First-principles data

According to r²SCAN+rVV10, the reaction Si-O + NH3 → Si-NH2 + H-O of one molecule with one Si-O bond in vitreous Si2N2O (single typical site: bond length 1.61 Å, Si under attack with 3 O and 1 N neighbors, departing O with 2 Si neighbors and a bond angle of 122°) (remark: this method missed its lab check on reaction energies; a learned potential made the glass; other bonds change too; the attacked bond doesn't fully break) has a free energy of reaction (each gas at 1 bar, 25 °C) of 2.50 eV, a free energy of reaction (each gas at 1 bar, 400 °C) of 3.17 eV and a free energy of reaction (each gas at 1 bar, 900 °C) of 4.01 eV.
According to r²SCAN+rVV10, the reaction Si-H + HBr → Si-Br + H2 of one molecule with one Si-H bond in a-SiCN:H with 39 at.% H (modeled as Si36N22C28H54) (one site selected as typical, initial bond length 1.47 Å, attacked Si linked to 1 H and 3 N, leaving-group H to 1 Si) (remark: this method missed its lab check on reaction energies; the glass is a bond-switching model) has a free energy of reaction (each gas at 1 bar, with the by-product removed to the gas, 25 °C) of -0.45 eV, a free energy of reaction (each gas at 1 bar, with the by-product removed to the gas, 400 °C) of -0.36 eV and a free energy of reaction (each gas at 1 bar, with the by-product removed to the gas, 900 °C) of -0.27 eV.
According to r²SCAN+rVV10, the reaction Si-H + H2O → Si-OH + H2 of one molecule with one Si-H bond in a-SiN:H ([H] = 20 at.%, cell composition Si44N62H26) (attack at Si bearing 1 H and 3 N, leaving H attached to 1 Si, at one 1.48 Å bond selected for a low-energy product) (remark: this method missed its lab check on reaction energies; the glass is a bond-switching model) has a free energy of reaction (each gas at 1 bar, with the by-product removed to the gas, 25 °C) of -1.45 eV, a free energy of reaction (each gas at 1 bar, with the by-product removed to the gas, 400 °C) of -1.31 eV and a free energy of reaction (each gas at 1 bar, with the by-product removed to the gas, 900 °C) of -1.15 eV.
At the r²SCAN+rVV10 level, the reaction Si-Si + HCl → Si-Cl + H-Si of one molecule with one Si-Si bond in hydrogenated amorphous silicon carbide (SiC:H) with 42% H (modelled as Si40C44H60) (at one 2.4 Å bond picked for a low transition state, with the attacked Si bonded to 3 C and 1 Si, and the leaving Si to 3 C and 1 Si at angles of 96°, 101° and 118° to the bond) (remark: this method missed its lab check on reaction energies; the glass is a bond-switching model; other bonds change too) shows a free energy of reaction (each gas at 1 bar, 25 °C) of 0.16 eV, a free energy of reaction (each gas at 1 bar, 400 °C) of 0.74 eV and a free energy of reaction (each gas at 1 bar, 900 °C) of 1.48 eV.
At the r²SCAN+rVV10 level, the reaction Si-O + H2O → Si-OH + H-O of one molecule with one Si-O bond in Si27C18O45H54 supercell representing low-k OSG (SiCOH) with 2 terminal methyls per 3 Si (single 1.61 Å bond picked for low TS energy, attacked Si 4-fold coordinated by O, leaving O 2-fold coordinated by Si, bond angle at that O 133°) (remark: this method missed its lab check on reaction energies; the glass is a bond-switching model) shows a free energy of reaction (each gas at 1 bar, 25 °C) of 0.37 eV, a free energy of reaction (each gas at 1 bar, 400 °C) of 0.98 eV and a free energy of reaction (each gas at 1 bar, 900 °C) of 1.74 eV.